With r2SCAN+SOC, we obtain for Mg5AgZn2 (Fmmm) a density of states N(E) averaged over approximately EF ± 0.4 eV of 0.300 states/eV per atom. With DFT-HSE06, we obtain for Fe-site Sn (12-fold site) in Fe5Al8 (I-43m) (1/10 substitution) a density of states N(E) averaged over approximately EF ± 0.4 eV of 0.237 states/eV per atom, a near-EF spin polarization of -19.87 %, a net magnetic moment of the simulation cell (spin only) of 16.39 μB and a largest single-site spin moment (m_max) of 2.538 μB. With DFT-PBEsol, we obtain for MnFeCu2Te4 (P-42m) (remark: not the ground state) a density of states N(E) averaged over approximately EF ± 0.4 eV of 0.729 states/eV per atom, a near-EF spin polarization of -2.46 %, a largest single-site spin moment (m_max) of 3.090 μB, a magnetocrystalline anisotropy K per atom (K > 0 for an easy axis) of 0.385 meV atom⁻¹, a magnetocrystalline anisotropy constant K (K > 0 for an easy axis) of 2.720 MJ/m³ and an orbital part of the moment on the most strongly magnetic element of 0.058 μB. With DFT-r2SCAN, we obtain for a neutral H interstitial in ScFe5Ga7 (Imm2) (26-site supercell) a density of states N(E) averaged over approximately EF ± 0.4 eV of 0.411 states/eV per atom, a near-EF spin polarization of -19.99 %, a net magnetic moment of the simulation cell (spin only) of 22.59 μB and a largest single-site spin moment (m_max) of 2.703 μB. With BEEF-vdW, we obtain for Ti3MoCo2SiGe2 (Pm) a density of states N(E) averaged over approximately EF ± 0.4 eV of 0.653 states/eV per atom. Calculations on N-site As (site 3 of 5) in Hf3Zr3CN5 (Pmm2) (1/10 substitution) with WC yield a density of states N(E) averaged over approximately EF ± 0.4 eV of 0.293 states/eV per atom. With DFT-r2SCAN, we obtain for Pd-site Nb in Pd2In3 (P-3m1) (1/12 substitution) a density of states N(E) averaged over approximately EF ± 0.4 eV of 0.357 states/eV per atom. Calculations on Ir-site Si in L12 NbIr3 (1/24 substitution) with r2SCAN+rVV10 yield a density of states N(E) averaged over approximately EF ± 0.4 eV of 0.357 states/eV per atom. Calculations on U2Ir2Sn (P4/mbm) with DFT-HSE06 yield a density of states N(E) averaged over approximately EF ± 0.4 eV of 0.560 states/eV per atom, a near-EF spin polarization of 23.88 % and a largest single-site spin moment (m_max) of 1.901 μB. With DFT (LDA), we obtain for W2NCl8 (P-1) a density of states N(E) averaged over approximately EF ± 0.4 eV of 0.616 states/eV per atom. With WC, we obtain for LaAuAl6 (P4/mmm) a density of states N(E) averaged over approximately EF ± 0.4 eV of 0.330 states/eV per atom. With DFT-HSE06, we obtain for Pd-site Cd in palladium diselenide (Pa-3) (1/8 substitution) a density of states N(E) averaged over approximately EF ± 0.4 eV of 0.421 states/eV per atom.